Computed values

Crystal, Symmetry, Case, Method, Remark, Result
tungsten mononitride (WN), "Pm-3m, No. 221", vanadium in an interstitial position, PBEsol on r²SCAN geometries, -, V magnetic moment 0 μB
ruthenium (Ru), "P63/mmc, No. 194", "Ar_i diffusion, highest-energy TS for 3D migration, Ar neighbors: 5 Ru", DFT (r2SCAN), "rough, from a coarse k-mesh", defect relaxation volume 24.6 Å^3
amorphous indium gallium oxide with an atomic In:Ga ratio of 3:1, -, "O atom (bonded to 4 In; 3.94 Å from the defect) at an O vacancy holding two H (charge +2; as one H on metal and a hydroxyl; the missing O was bonded to 3 In and 1 Ga; nearest metals Ga at 2.0 Å, In at 2.1 Å, In at 2.2 Å, In at 2.4 Å and In at 3.6 Å)", HSE06 on r²SCAN geometries, such values missed their lab check; a learned potential made the glass, ¹⁷O quadrupolar coupling constant C_Q 3.23 MHz
α-In2Se3-type monolayer of Ga2SSe2 (S-Ga-Se-Ga-Se from the bottom), -, "fixed-cell uniform reversal beginning at 4-fold metal down, 6-fold up, s measured as path length over all atoms, polar form with bottom 4-fold metal", r²SCAN+rVV10, not checked against measurements, energy relative to the initial state at s = 4.3 Å 31.6 meV per 5-atom cell
"bare cubic TaN(100), distorted", -, "surface Ta atom (bonded to 5 N, and to S of the adsorbate; 0.5 Å below the adsorbate-free surface's top heavy atom) beside reacted SOCl2 (split into OS (on Ta) and 2 × Cl (on Ta)), coverage 0.65 per nm²", r²SCAN on r²SCAN+rVV10 geometries, "the thin slab distorts; the surface is metastable, as it has a lower form; other products may be lower", "ground-state q_Bader(Ta) 1.88 e; final-state Bader charge of Ta, including the core-hole charge 1.37 e"
amorphous SiO2 surface model (OH coverage = 4.1 nm⁻²), -, "band of the Si-O stretch of OH bonded to Hf and Si (one mode per cell) at the reacting site before the step O-H* + (O)2HfCl2* → (O)3HfCl* + HCl (earlier: HfCl4 binds at O-H and loses Cl as HCl, then the grafted group loses Cl as HCl to another O-H), slab model with a cell area of 1.5 nm²", rev-vdW-DF2, "such values missed their lab check in r2SCAN+rVV10; one small patch, and a learned potential made the glass", harmonic wavenumber 780 1/cm
reaction N2H4* → NH2NH* + H* on Rh(111) precovered with 1.3 hfac per nm², -, "1.57 nm² cell, hfac: hexafluoroacetylacetonate", optB88-vdW//rev-vdW-DF2, the same calculation in rev-vdW-DF2 missed its lab check on clean surfaces' barriers, energy barrier for the surface reaction from the adsorbed initial state 1.11 eV; activation barrier for the back reaction starting from separately adsorbed products 1.16 eV
entrance-channel complex of the gas-phase Sn(CH3O)(CH3)3 + CH3OH → Sn(CH3O)2(CH3)2 + CH4 protolysis, -, spin singlet, ωB97M-V//ωB97X-D3(BJ), not checked against measurements, ΔH(298 K) relative to separated reactants -33.6 kJ mol⁻¹
SiCl4 on the Si-terminated (112) surface of tetragonal MoSi2 bearing 1.8 C6H6 species per nm², -, periodic surface cell of 1.65 square nanometres, RPBE//rev-vdW-DF2, the same calculation in rev-vdW-DF2 missed its lab check on clean surfaces; the clean surface's cell may differ in width, change in E_ads with respect to the pristine surface (positive = less strongly bound) 0.05 eV
Gd in place of Al at the 180° domain wall on (10-10) in wurtzite AlN, -, "the zigzag inversion boundary IDB*, charge 0, one defect per 185 Å² of wall, wall moving held flat", r²SCAN+rVV10, not checked against measurements, "activation energy for the domain wall to step through the defect (easier direction) 5.989 eV; energy barrier for the DW to step through the point defect, hard direction of motion 6.137 eV; overall energy barrier for the domain wall to pass the defect, easier direction 6.104 eV; overall energy barrier for the domain wall to pass the defect, harder direction 6.148 eV; domain-wall propagation barrier in the absence of the defect, at equal wall area 6.034 eV"
amorphous gallium zinc oxide with an atomic Ga:Zn ratio of 1:1, -, "O atom (bonded to 4 Zn; 3.21 Å from the defect) at interstitial H (charge -1; as a hydroxyl; nearest metals Zn at 2.5 Å, Zn at 2.6 Å, Zn at 3.0 Å, Ga at 3.0 Å and Zn at 3.2 Å)", LAK on r²SCAN geometries, such values missed their lab check; a learned potential made the glass; metals trap two of the electrons, ¹⁷O quadrupolar coupling constant C_Q -1.81 MHz
amorphous In-Ga-Zn-O (In:Ga:Zn = 2:1:3), -, "In atom (bonded to 5 O; to 6 O without the defect; 2.59 Å from the defect) at an O vacancy holding one H (charge +1; as H on metal; the missing O was bonded to 3 In and 1 Zn; nearest metals In at 2.0 Å, In at 2.1 Å, Zn at 2.5 Å, In at 2.6 Å and Zn at 3.2 Å)", LAK on r²SCAN geometries, "such values missed their lab check, which had only other elements; a learned potential made the glass", ¹¹⁵In quadrupolar coupling constant C_Q -264 MHz
bixbyite In2O3, Ia-3, "Tc on In's site, charge +2, spin 1, on the In site with 6 O at a mean 2.19 Å, about C2 symmetry, nucleus: In with 6 O at 2.10 to 2.32 Å, 3.87 Å from the atom with the most spin, mean of 2 alike", DD-PBE0 on HSE06 geometries, -, C_Q(¹¹⁵In) -171 MHz; Voronoi spin population of the atom 0.001 electrons
trinickel aluminide (Ni3Al), "Pm-3m, No. 221", "I bound to the Al vacancy, I neighboring 12 Ni, incl. Al vacancy formation, μ_I from HI with H2 as product, μ_Al from pure Al", DFT (r2SCAN), "not checked against measurements; run without spin, though r2SCAN would give the crystal moments", energy of solution ΔE_sol (ZPE not included) 3.94 eV; E_sol (with ZPE) 3.96 eV
"aminated m-HfO2(001) (bridging NH2: 3.8 nm⁻², bridging OH: 3.8 nm⁻²)", -, "band of the Hf-N stretch of NH bonded to three Hf (mixed with the antisymmetric Hf-O stretch of O bonded to three Hf; skeletal bend at Hf bonded to N and five O; the lower in wavenumber of 2 such; one mode per cell) at the reacting site after the step N-H* + HfCl4 → N-HfCl3* + HCl, slab model with a cell area of 1.1 nm²", DFT (PBEsol), "such values missed their lab check in r2SCAN+rVV10; the product may have lower forms; less sure, as it couples to atoms that were held", harmonic wavenumber 547 1/cm
reaction Cu(C2H5)* → Cu* + C2H5* on Al/Cu-terminated η2-CuAl(001) (axes b < c < a), -, -, RPBE//rev-vdW-DF2, -, energy barrier for the surface reaction from the adsorbed initial state 0.54 eV
hydroxylated (001) surface of monoclinic ZrO2 with 7.5 bridging OH groups per nm², -, "surface O atom (bonded to H and 2 Zr, and to Zr of the adsorbate; level with the adsorbate-free surface's top heavy atom) beside the adsorbed product of the step O-H* + Zr(NEtMe)4 → O-Zr(NEtMe)3* + HNEtMe, areal coverage of 0.93 per square nanometer", r²SCAN ΔSCF on r²SCAN+rVV10 geometries, "its lab check passed, but had no case like this; the product may have lower forms", "O 1s core-level binding energy (CLBE, from the surface's pre-adsorption vacuum level, aligned to one measured peak) 536.86 eV; O 1s relative binding energy (substrate line set to zero) 1.84 eV; O 1s initial-state shift vs. the substrate line 0.86 eV; core-hole screening contribution to the O 1s BE shift relative to the substrate signal 0.98 eV"
hexagonal La2O3, P-3m1, "S migration by the interstitial mechanism, path: the lowest for long-range travel within one plane, charge +2", DFT (r2SCAN), a rival form or path lies close; not checked against measurements, "E_m(ΔV/V_0 = -1.5%, hydrostatic strain) 1.458 eV; E_m(ΔV/V_0 = +1.5%, hydrostatic strain) 1.250 eV; migration barrier E_m (ε_biaxial = -2%, (001) plane) 1.311 eV; migration barrier E_m (ε_biaxial = +2%, (001) plane) 1.340 eV; migration energy at -1% strain under uniaxial stress along [100], most favorable orientation 1.401 eV; migration energy at +1% strain under uniaxial stress along [100], most favorable orientation 1.305 eV"
aqueous oxidation of the Si-Si bond of Si(OH)3-SiH2CH3 (a cluster model of carbon-doped silicon) by H2O2, -, "1 M etchant, +3 explicit H2O, multi-step oxidation", ωB97M-V/SMD//B3LYP-D4, this method missed its lab check, "electronic energy ΔE of the prereaction complex referenced to the free reactants -46.3 kJ mol⁻¹; electronic energy of the first saddle point (Si–O bond making with 3 H transfers) relative to the separated-reactant asymptote 36.4 kJ mol⁻¹; electronic energy of the intermediate (IM, adduct) relative to the separated-reactant asymptote -5.5 kJ mol⁻¹; E_el(TS2) − E_el(separated reactants) for Si-O bond formation, Si-Si and O-O bond cleavage and H transfer 45.1 kJ mol⁻¹; electronic energy of the post-reaction complex with respect to the separated reactants -613.7 kJ mol⁻¹"
amorphous In-Ga-Zn-O (In:Ga:Zn = 3:2:1), -, "Ga atom (bonded to 4 O; 3.76 Å from the defect) at an O vacancy with one H 2.0 Å away (charge -1; as H on metal; the missing O was bonded to 3 In and 1 Ga; the metals nearest to the vacant site are Ga at 1.8 Å, In at 1.8 Å, In at 2.2 Å, In at 2.4 Å and Ga at 3.8 Å)", DFT (r2SCAN), "such values missed their lab check; a learned potential made the glass; it may ionize in a larger cell; metals trap two of the electrons, and in HSE06 such forms are almost never as stable as charge +1", quadrupole interaction constant C_Q of the ⁷¹Ga nucleus -22.4 MHz; EFG tensor asymmetry 0.40
amorphous In-Ga-Zn-O (In:Ga:Zn = 4:2:3), -, "O atom (neighbours In at 2.08 Å (which has 5 O), Zn at 2.17 Å (4 O), In at 2.17 Å (5 O), In at 2.23 Å (6 O); 2.51 Å from the defect) at an O vacancy (charge 0; the missing O was bonded to 1 In, 1 Ga and 2 Zn; nearest metals Ga at 1.5 Å, Zn at 1.7 Å, Zn at 2.1 Å, In at 2.4 Å and Zn at 3.4 Å), broadening = 1 eV, energy calibrated to expt. ZnO peak", r²SCAN with a full core hole, such values missed their lab check; a learned potential made the glass, "O K-edge absorption threshold (taken at a cross-section of 0.25 Mb) 531.25 eV; E_centroid (O K-edge XAS, 528–548 eV) 538.36 eV; photon energy of the 1st of 4 absorption maxima at the oxygen K edge 533.2 eV; hν at the 2nd of 4 O K-edge absorption maxima 538.1 eV; O K-edge photoabsorption peak location (no. 3 of 4) 540.3 eV; O K-edge XAS peak position (4th of 4 peaks) 542.2 eV"
"tetragonal SrTiO3(001) (SrO termination), clean at the outset, after O→F exchange of 9.9 O per nm² with 2 F per O removed", -, "reaction O(surface) + 2 HF(g) → 2 F(surface) + H2O(g), in-plane supercell area: 1.21 nm2", r²SCAN+rVV10, "not checked against measurements; a rebuilt layer, which a real surface needn't reach", "mean energy of reaction for building up this coverage from zero -2.31 eV; coverage-averaged reaction energy, 7.4 nm⁻² → this coverage -1.82 eV"
cristobalite-like germanium diselenide, "I-42d, No. 122", "Sc_Ge center, growth conditions chosen to minimise the dopant's formation energy, chemical potentials of -4.95 eV (Sc) and -0.9 eV (Ge) referenced to the elements", r²SCAN+rVV10 with HSE06 band edges, not checked against measurements, formation energy E_f of the defect with charge +1 for a Fermi level at the top of the valence band 1.61 eV; formation energy E_f of the defect with charge -1 for a Fermi level at the top of the valence band 2.49 eV; E_form (E_F at midgap) 1.30 eV
clean Ir(100) surface after uptake of 6.8 Br atoms/nm², -, "reaction Br(g) → Br(surface), in-plane supercell area: 1.18 nm2", RPBE//r²SCAN+rVV10, r2SCAN+rVV10 missed its lab check, mean energy of reaction for building up this coverage from zero -2.50 eV
O interstitial in amorphous InGaZnO4 (cooling rate 3 K/ps), -, "at a site where it rests at charge 0 as a peroxide ion, with O bonded to In at 2.19 Å, In at 2.22 Å, Zn at 2.26 Å, and O bonded to Ga at 2.10 Å, Zn at 2.11 Å, Fermi level at the conduction band minimum, against ½O2", HSE06 (relaxed in HSE06), "a learned potential made the glass; not checked against measurements, and a related check on crystals missed; one site in one model", formation energy of the defect in the -1 charge state -0.05 eV; formation energy of the defect in the -2 charge state -1.45 eV
amorphous gallium zinc oxide with an atomic Ga:Zn ratio of 1:5, -, "O atom (bonded to 4 Zn; 2.97 Å from the defect) at an O vacancy holding one H (charge +1; as H on metal; the missing O was bonded to 1 Ga and 3 Zn; nearest metals Zn at 1.7 Å, Zn at 2.1 Å, Zn at 2.2 Å, Ga at 3.0 Å and Zn at 3.4 Å)", HSE06 on r²SCAN geometries, such values missed their lab check; a learned potential made the glass, ¹⁷O quadrupolar coupling constant C_Q -1.35 MHz
amorphous In-Ga-Zn oxide (In:Ga:Zn = 1:4:1), -, "Ga atom (bonded to 4 O; 3.20 Å from the defect) at an O vacancy holding one H (charge +1; as H on metal; the missing O was bonded to 1 In and 2 Ga; nearest metals Ga at 1.8 Å, Ga at 1.9 Å, In at 2.4 Å, Ga at 3.2 Å and Ga at 3.5 Å)", DFT (r2SCAN), "not checked against measurements; a learned potential made the glass; without the cell's charged background, about 0.2 eV higher per unit of positive charge; with the core hole its sign may differ", initial-state ΔBE(Ga 1s) vs. the Ga mean in the defect-free film 0.34 eV; defect-induced initial-state shift in the Ga 1s binding energy of the same atom 0.18 eV
Si(111):H (1 H per top Si), -, "etch step (*Si)3Si(CH3) + HF(g) → (*Si)2SiF(CH3) + *SiH (HF breaking the Si-Si back bond), lateral cell size: 1.15 nm²", HSE06-D3(BJ)//r²SCAN+rVV10 with a CCSD(T) cluster correction, r2SCAN+rVV10 missed its lab check on barriers; a lower path may exist, intrinsic activation barrier (referenced to the adsorbed reactants) 2.36 eV; transition-state energy relative to the separated reactants 2.24 eV; ΔE‡_rev 2.33 eV
S_O near the a-HfO2/monolayer MoS2 interface, -, "a-HfO2 side, 1.4 Å from interface 2, site with 3 Hf nearest neighbors", HSE06+D3(BJ), one site in one model; includes a wider rearrangement of the stack; this method missed its lab check; includes rebonding, ΔQ (+2/0) 18.8 amu^½ Å
reaction Co(iPr-amd)2* → Co(CH3CH(CH3)NC(CH2)NCH(CH3)CH3)(iPr-amd)* + H* on Si-terminated CoSi2(111) precovered with 6.1 H per nm², -, "1.49 nm² cell, iPr-amd: N,N'-diisopropylacetamidinate", harmonic transition-state theory on r²SCAN+rVV10//rev-vdW-DF2, "the same calculation in rev-vdW-DF2 missed its lab check on clean surfaces' barriers; any barrier to entering the layer is left out; may be too fast, as any rise to the separated fragments isn't counted; may be bound too weakly, as this method favours another spin", "log10 of the reactive uptake coefficient at 300 °C, excluding site blocking by the layer -0.2"
bimolecular gas-phase addition step HBr + WOCl4 → W(OH)BrCl4, -, -, ωB97M-V//ωB97X-D3(BJ), not checked against measurements, enthalpy of reaction at 298 K 42.4 kJ mol⁻¹; reaction Gibbs energy Δ_rG at 100 °C and 1 bar 92.8 kJ mol⁻¹; reaction Gibbs energy Δ_rG at 200 °C and 1 bar 106.6 kJ mol⁻¹; reaction Gibbs energy Δ_rG at 300 °C and 1 bar 120.2 kJ mol⁻¹; reaction Gibbs energy Δ_rG at 400 °C and 1 bar 133.8 kJ mol⁻¹
hydroxyl-terminated beta-Ga2O3 (010) surface carrying 5.8 OH/nm² at terminal sites and 5.8 OH/nm² at bridging sites, -, "C atom (in C11H25HfN3; bonded to 3 H and N; C-N 1.45 Å; one of 5 alike) of reacted HfCp(NMe2)3 (turned into C11H25HfN3 (with H2 from the slab, on O)), areal coverage of 0.73 per square nanometer", r²SCAN ΔSCF on r²SCAN+rVV10 geometries, "its lab check passed, but had no case like this; other products may be lower", "C 1s core-level binding energy (CLBE, from the surface's pre-adsorption vacuum level, aligned to one measured peak) 290.95 eV"